First-principles data

formula; method; remark; defect segregation energy with respect to bulk NiSi (negative = bound) [eV]
diffusion of the pair of substitutional S and a vacancy on Si sites along the (011) twin boundary in MnP-type NiSi; DFT (r2SCAN); not checked against measurements; -0.28